Calculated properties

| Crystal | Space group | System | Functional | Result |
|---|---|---|---|---|
| Pt5Al2O4 | P-3m1 | (0001) surface | r2SCAN | vacuum work function 4.64 eV |
| Au2SnSb | Pmmn | - | r2SCAN | transport spin polarization (negative if minority spins dominate) 0.00 %; minimum plasma frequency over all directions 6.57 eV; largest principal value of the plasma frequency tensor 6.92 eV; ρλ 11.7 10⁻¹⁶ Ω m²; (ρλ)_min (best transport axis) 11.3 10⁻¹⁶ Ω m²; worst-axis ρλ product 11.9 10⁻¹⁶ Ω m² |